{"compound": "TlCoCl3", "space_group": "P63/mmc", "system": "(10-10) surface, 17.6 Å film", "method": "hybrid DFT (HSE06)", "remark": "doubtful: the cells may be in different spin or electronic states, so their differences needn't come from the stated change", "computed band gap [eV]": 3.87}
{"compound": "In2Ga4PAs5", "space_group": "P3m1", "system": "Pb_{In} (next to 1 As and 3 P), 1 in 8", "method": "hybrid DFT (HSE06)", "remark": "doubtful", "net μ_spin per cell [μ_B]": 0.000, "largest on-site spin moment [μ_B]": 0.000}
{"compound": "LaZnAl2Si", "space_group": "I4mm", "system": "V_{La}×, 25-atom cell", "method": "TPSS", "density of states within about 0.4 eV of the Fermi energy [states/eV per atom]": 0.417}
{"compound": "ordered Sr0.5Ca0.5Cu2O2", "space_group": "I-4m2", "method": "hybrid DFT (HSE06)", "density [g/cm^3]": 5.215, "mean nearest-neighbour (NN) spacing [Å]": 1.949, "unit-cell edge length a [Å]": 5.424, "unit-cell parameter c [Å]": 9.651, "mean interatomic distance between strontium and its 6 nearest neighbouring atoms [Å]": 2.620, "mean interatomic distance between calcium and its 6 nearest neighbouring atoms [Å]": 2.572}
{"compound": "WAl5", "space_group": "P6322", "system": "Fe_{W}, 1 in 6", "method": "HSE12s", "density of states within about 0.4 eV of the Fermi energy [states/eV per atom]": 0.178}
{"compound": "Fe2AlGe", "space_group": "Pm-3m", "system": "Ga_{Ge} (site 1 of 2), 1 in 8", "method": "DFT (r2SCAN)", "remark": "doubtful: the cells may be in different spin or electronic states, so their differences needn't come from the stated change", "ΔE_sub [eV]": -0.46}
{"compound": "MgZnGa(11-20) surface", "space_group": "P-6m2", "system": "6.5 Å film", "method": "hybrid DFT (HSE06)", "E_vac − EF [eV]": 4.18}
{"compound": "LiRhS2", "space_group": "P-3m1", "method": "AM05", "volume [Å3/atom]": 15.6}
{"compound": "pyrite-type SnN2(001) surface", "system": "5.1 Å film", "method": "hybrid DFT (HSE06)", "computed band gap [eV]": 1.15}
{"compound": "SrZn2Al5", "space_group": "Immm", "system": "(010) surface, 7.3 Å film", "method": "hybrid DFT (HSE06)", "remark": "doubtful", "density of states within about 0.2 eV of the Fermi energy [states/eV per atom]": 0.421}
{"compound": "ordered CdSiAs0.5P1.5", "space_group": "C2", "method": "DFT (LDA)", "directional harmonic mean hole mass ⟨1/mh*⟩⁻¹ [m_0]": 0.212}
{"compound": "V2Te", "space_group": "P4/nmm", "method": "LDA (VWN)", "density of states within about 0.4 eV of the Fermi energy [states/eV per atom]": 0.845}
{"compound": "Na2BiInSe4", "space_group": "P2/m", "method": "WC", "remark": "doubtful: it includes the strain energy of another functional's geometry", "formation energy [eV per atom]": -0.76}
{"compound": "Mg2Rh", "space_group": "Cmcm", "system": "neutral N interstitial, 36-atom cell", "method": "r2SCAN+D3(BJ)-ATM", "density of states within about 0.4 eV of the Fermi energy [states/eV per atom]": 0.284}
{"compound": "ZrTaRu", "system": "(110) film, about 11 Å thick", "method": "DFT (LDA)", "density of states within about 0.2 eV of the Fermi energy [states/eV per atom]": 0.832}
{"compound": "NbMoSi", "space_group": "Pnma", "method": "DFT (PBEsol)", "formation energy [eV per atom]": -0.54}
{"compound": "ordered K0.5Li0.5CuBr2", "space_group": "I222", "method": "hybrid DFT (HSE06)", "volume [Å3/atom]": 29.5}
{"compound": "LaNi3Si2", "space_group": "P63/mmc", "system": "(10-10) surface, 6.8 Å film", "method": "DFT (r2SCAN)", "computed band gap [eV]": 0.00}
{"compound": "La4Ni4Ge2AsP", "space_group": "Imm2", "method": "vdW-DF", "remark": "doubtful: it includes the strain energy of another functional's geometry", "formation energy referenced to the P-6m2 phases of La2Ni2GeAs and La2Ni2GeP [meV/atom]": -1.524}
{"compound": "Ga3Al4N7", "space_group": "C2/m", "system": "Pb_{Al} (site 2 of 2), 1 in 16", "method": "DFT (r2SCAN)", "ΔE_sub [eV]": 8.60}
{"compound": "potassium trifluoromanganate (KMnF3)", "space_group": "Pnma", "system": "O_{F} (3-fold site), 4.17% O", "method": "DFT (r2SCAN)", "remark": "not the ground state", "unit-cell edge length a [Å]": 5.838, "lattice parameter b [Å]": 8.382, "unit-cell parameter c [Å]": 5.837, "avg. dopant–NN distance (2 neighbors) [Å]": 1.892, "per-atom volume change ΔV/V0 [%]": -1.951}
{"compound": "BaYPt2", "space_group": "P4/mmm", "method": "DFT (LDA)", "density of states within about 0.2 eV of the Fermi energy [states/eV per atom]": 0.461, "mean carrier speed at the Fermi energy [10⁵ m/s]": 5.708}
{"compound": "Mg24CSe23", "space_group": "R3", "method": "DFT (r2SCAN)", "unit-cell edge length a [Å]": 14.57, "unit-cell parameter c [Å]": 20.24}
{"compound": "Cs3Au2Br", "space_group": "P4/mmm", "method": "DFT (PBEsol)", "C13 [GPa]": 10.03, "C33 [GPa]": 25.02, "C44 [GPa]": 9.81, "Poisson's ratio (Voigt–Reuss–Hill average)": 0.254, "polycrystalline longitudinal elastic wave velocity vl [km/s]": 2.035, "polycrystalline shear wave velocity [km/s]": 1.169}
{"compound": "ZnN6", "space_group": "P1", "system": "C_{N} (site 5 of 8), 1 in 24", "method": "r2SCAN+D3(BJ)", "ΔE_sub [eV]": 2.09}
{"compound": "Ba2TiSe4", "space_group": "I4/mmm", "system": "(100) surface, 4.9 Å film", "method": "optB88-vdW", "computed direct gap Eg,dir [eV]": 1.089}
{"compound": "V4SbSe8(001) surface", "space_group": "F-43m", "system": "5.1 Å film", "method": "hybrid DFT (HSE06)", "density of states within about 0.2 eV of the Fermi energy [states/eV per atom]": 0.114, "spin polarisation in the vicinity of the Fermi level [%]": 28.12, "largest on-site spin moment [μ_B]": 2.008}
{"compound": "TiIrZnGa", "space_group": "F-43m", "method": "r2SCAN+SOC", "me* [m_0]": 1.78}
{"compound": "Ta3Nb4C2N5", "space_group": "P3m1", "method": "DFT (r2SCAN)", "unit-cell edge length a [Å]": 2.975, "unit-cell parameter c [Å]": 20.09}
{"compound": "Cu2OCl2", "space_group": "Fddd", "method": "v2-sregTM", "density of states within about 0.4 eV of the Fermi energy [states/eV per atom]": 0.694}
{"compound": "Mg2BN2Br", "system": "(010) surface slab, about 10 Å thick, with Al for the outermost B", "method": "DFT (PBEsol)", "ionisation energy [eV]": 5.03}
{"compound": "MnGa4", "space_group": "R-3m", "system": "Ga-site vanadium, 1 in 24", "method": "PBEsol+DMFT", "maximum long-time d-shell magnetic moment in the paramagnetic phase [μ_B]": 0.502, "maximum equal-time d-shell moment [μ_B]": 1.960}